Q: What does r2SCAN give for Pd5 Pt4 (I4/mmm) (under 2 GPa)?
A: The lattice parameter a is 9.947 Å, the unit-cell edge length c is 2.753 Å, the crystallographic density D_x is 16.00 g cm⁻³, the mean nearest-neighbour (NN) spacing is 2.709 Å, the d_min(Pd–first shell) is 2.709 Å and the longest Pd bond length in the first coordination shell is 2.753 Å.

Task: estimate the PBEsol result for Au3 Cr1 (I4/mmm).
Answer: lattice parameter a 4.068 Å, unit-cell edge length c 7.884 Å, crystallographic density D_x 16.36 g cm⁻³ and mean nearest-neighbour (NN) spacing 2.832 Å